According to r2SCAN+rVV10, rhombohedral KPt2S3 (R-3m, rhombohedral) has a net magnetization of 0.00 μ_B/atom.